DFT results

the reaction N2H4* → 2 NH2* on Mo(110) precovered with 7.1 NH per nm², 1.12 nm² cell
functional: rev-vdW-DF2
remark: the layer has a lower arrangement that the search missed; the search may have missed a lower arrangement of the layer
length of the breaking N-N bond at the TS: 1.79 Å
abs(ν_imag) at the TS, rigid slab: 520 cm-1
transition-state net Bader charge of the adsorbate: -0.27 e
E_ZPE(TS) − E_ZPE(IS): -0.10 eV